{"formula": "manganese vanadium germanide Mn₂VGe", "sg": "Fm3̄m", "xc": "DFT-r2SCAN", "volume [Å3/atom]": 14}
{"formula": "silver beryllium tin telluride Ag₂BeSnTe₄", "sg": "I4̄2m", "xc": "DFT-r2SCAN", "mass per unit volume [g/cm3]": 5.84, "formation energy ΔEcp relative to the most competing phases [meV atom⁻¹]": 33, "cohesive energy [eV atom⁻¹]": 2.94}